Within r2SCAN+rVV10, NiCoTe3 [No. 166] is found to have a calculated band gap of 0.0 eV. Within DFT (r2SCAN), SrNbWO6 [P4/mmm] is found to have a net magnetic moment μ of 0.0 Bohr magnetons per atom. Mn2Ga [I4/mmm] was studied in DFT (r2SCAN), where its density ρ equals 6.85 g/cm^3, its atomisation energy per atom equals 3.24 eV per atom and its total DOS at the Fermi energy equals 0.82 per eV per atom. Lu2MoO5 [No. 83] was studied in DFT (r2SCAN), where its net magnetic moment μ equals 0.0 Bohr magnetons per atom.